Simulation summary

Sb substituting for Mn (SbMn) in G-phase MnAl<sub>12</sub> (1 in 4) was studied in DFT-PBEsol, where its energy of substitution equals 4.13 eV. Within r²SCAN+SOC, the (100) surface of Pd3Se2 (Cmcm) (3.6 Å film) is found to have an electronic density of states near the Fermi level (within about 0.2 eV) of 0.401 states/eV per atom. rhombohedral Cs<sub>3</sub>SbTe<sub>3</sub> (R3m) was studied in MACE-MPA-0+D3(BJ) (machine-learned potential), where its atomic volume equals 46.0 Å³/atom. The (001) surface of SnGe3 (Cmcm) (4.2 Å film, hydrogen-capped) was studied in HISS, where its computed VBM–CBM gap equals 2.57 eV. tetragonal Ca<sub>2</sub>MgNi<sub>4</sub>Sb<sub>3</sub> (P-4m2) was studied in DFT-r2SCAN, where its electronic density of states near the Fermi level (within about 0.4 eV) equals 0.529 states/eV per atom. A neutral Ag vacancy in YAg4Al8 (C2/m) (26-atom cell) was studied in DFT-r2SCAN (remark: doubtful: the result may have an error that comes from the set-up or the analysis), where its mean outward relaxation of the nearest neighbours around the defect equals -0.101 Å. the tetragonal beryllium diphosphide (0 0 1) surface (P4<sub>1</sub>2<sub>1</sub>2) (8.5 Å film) was studied in HSE06+BSE, where its binding energy of the first direct exciton equals 0.667 eV and its lowest bright exciton energy equals 2.028 eV. triclinic Ga<sub>2</sub>Al<sub>2</sub>Te<sub>5</sub>Se (P1) was studied in DFT-HSE06, where its average electron effective mass equals 0.24 m_e. Within DFT-PBEsol, the (11-20) surface of AgCu3Al3 (R3m) (4.1 Å film) (remark: doubtful: the cells may differ in a second way, such as a distortion that only some of them made, so their differences needn't come from the stated change) is found to have an electronic density of states near the Fermi level (within about 0.2 eV) of 0.329 states/eV per atom. Within SevenNet-l3i5+D3(BJ) (machine-learned potential), orthorhombic Ca<sub>8</sub>Bi<sub>3</sub>AsO<sub>2</sub> (Amm2) is found to have a G<sub>H</sub> of 16.01 GPa, an E<sub>VRH</sub> of 43.23 GPa, a max. Γ phonon freq. (computed cell) of 390.5 1/cm, a mixing enthalpy with respect to I4/mmm Ca<sub>4</sub>Bi<sub>2</sub>O and I4/mmm Ca<sub>4</sub>As<sub>2</sub>O of 8.357 meV atom⁻¹, a Hill-averaged Poisson ratio of 0.350 and a longitudinal sound velocity v<sub>l</sub> (polycrystalline) of 3.739 km s⁻¹. Neutral Y on the Pd site (YPd) in hexagonal YPd<sub>2</sub>Al (P6<sub>3</sub>/mmc) (32-atom cell, from the pure elements) was studied in DFT-HSE06 (remark: doubtful: it includes the strain energy of another functional's geometry), where its formation enthalpy equals 3.04 eV. tetragonal TiNbMnRu (P4mm) was studied in DFT-r2SCAN, where its E<sub>form</sub> equals -0.38 eV atom⁻¹. the orthorhombic SrMgAgAl<sub>2</sub> (0 1 0) surface (Imm2) (9.0 Å film) was studied in DFT-r2SCAN (remark: doubtful), where its electronic density of states near the Fermi level (within about 0.2 eV) equals 0.594 states/eV per atom. tetragonal Cu<sub>2</sub>ZnI<sub>4</sub> (I-42m) was studied in DFT-r2SCAN, where its atomic volume equals 31.4 Å³/atom. Within HSE12, YRu4P2 (P42/mnm) is found to have an electronic density of states near the Fermi level (within about 0.4 eV) of 0.457 states/eV per atom. Ni substituting for Li (NiLi) in tetragonal Li<sub>2</sub>CuAsS<sub>4</sub> (I-42m) (1 in 8) was studied in r²SCAN+rVV10, where its energy of substitution equals 2.16 eV. Within TASK, a neutral vacancy on the Rh sublattice (VRh) in a sheet of RhGaSe<sub>3</sub> (20-atom cell) (remark: doubtful: the cell, or its vacuum, may be too small for this result) is found to have a net spin magnetization integrated over the cell of 1 μB and a max. atomic spin moment m<sub>s</sub> of 0.291 μB. As substituting for S in a sheet of NbS2 (1 in 24) was studied in GFN1-xTB (tight binding), where its electronic density of states near the Fermi level (within about 0.4 eV) equals 0.749 states/eV per atom. tetragonal RbKMg<sub>2</sub>Sb<sub>2</sub> (P4mm) was studied in DFT-r2SCAN, where its lattice parameter a equals 4.853 Å, its unit cell dimension c equals 8.451 Å, its density equals 3.477 g/cm^3, its mean nearest-neighbour distance equals 3.176 Å and its mean separation ⟨d⟩ between antimony and its 4 closest neighbors equals 2.926 Å. Within r²SCAN-L, monoclinic InGaAl4As6 (Cm, No. 8) is found to have a hole effective mass m<sub>h</sub>* harmonically averaged over directions of 0.221 m_e. orthorhombic potassium lead tribromide (Cmcm) was studied in DFT (LDA) (remark: doubtful: it includes the strain energy of another functional's geometry), where its E<sub>form</sub> equals -1.49 eV atom⁻¹. Sc2TaNbO8 (P2) was studied in DFT-PBEsol, where its computed VBM–CBM gap equals 3.34 eV. Within optPBE-vdW, orthorhombic La<sub>8</sub>Sb<sub>2</sub>Se<sub>5</sub>S (Fmmm) (close pair) (remark: doubtful: it includes the strain energy of another functional's geometry) is found to have a defect–defect interaction energy (negative if attractive) of -0.018 eV. W substituting for Zr (WZr) (site 2 of 2) in tetragonal Zr<sub>4</sub>NbC<sub>5</sub> (I4/mmm) (25% W) was studied in DFT-PBEsol, where its electronic density of states near the Fermi level (within about 0.4 eV) equals 0.324 states/eV per atom. Within optB86b-vdW, a neutral Fe-on-Nb antisite in Nb2FeB2 (P4/mbm) (30-atom cell, from the pure elements) (remark: doubtful: it includes the strain energy of another functional's geometry) is found to have a formation enthalpy of 1.79 eV. Within DFT-r2SCAN, Ni3Pd3InSn (Pm) (remark: doubtful) is found to have a mixing enthalpy with respect to P-6m2 Ni<sub>6</sub>InSn and P-6m2 Pd<sub>6</sub>InSn of 48.23 meV atom⁻¹. Within DFT-r2SCAN, orthorhombic SnGe<sub>2</sub>SiO<sub>8</sub> (Cmmm) is found to have a computed maximum gap around the Fermi energy of 2.623 eV and a computed occupied-unoccupied gap of 2.623 eV. Within DFT-r2SCAN, Sr substituting for Mg (SrMg) in cubic magnesium nitride (Ia-3) (1 in 24) is found to have an energy of substitution of 1.79 eV. the orthorhombic Cu<sub>3</sub>AsTe<sub>4</sub> (1 1 0) surface (Pmn2<sub>1</sub>) (10.9 Å film) was studied in BEEF-vdW, where its electronic density of states near the Fermi level (within about 0.2 eV) equals 0.604 states/eV per atom. Within DFT-PBEsol, WPt2Cu (Cmmm) is found to have an electronic density of states near the Fermi level (within about 0.4 eV) of 0.489 states/eV per atom. ZnCd3Hg2S4Se2 (P1) was studied in DFT-HSE06, where its density equals 5.856 g/cm^3, its mean nearest-neighbour distance equals 2.493 Å, its lattice parameter a equals 7.217 Å, its unit cell dimension b equals 7.235 Å, its unit cell dimension c equals 7.241 Å and its mean separation ⟨d⟩ between mercury and its 4 closest neighbors equals 2.614 Å. Within BLYP, the (11-20) surface of IrCo4Ni3 (P3m1) (3.8 Å film) is found to have an electronic density of states near the Fermi level (within about 0.2 eV) of 1.489 states/eV per atom, a spin polarization near the Fermi level of -58.49 % and a max. atomic spin moment m<sub>s</sub> of 1.935 μB.